| Formula | Space group | Theory | Reflectance (450 nm) [%] | Reflectance (550 nm) [%] | Reflectance (633 nm) [%] | Reflectance (650 nm) [%] |
|---|---|---|---|---|---|---|
| Ba2CaPt4Bi3 | P-4m2 | r2SCAN+rVV10 | 41 | 46 | 53 | 54 |
| MgCuAu2 | P4/mmm | DFT-r2SCAN | 69 | 69 | 77 | 80 |
| AgPb2Cl6 | P42/mnm | r2SCAN+rVV10 | 9 | 9 | 9 | 9 |
| LiZrPd | P4/nmm | DFT-r2SCAN | 61 | 56 | 52 | 53 |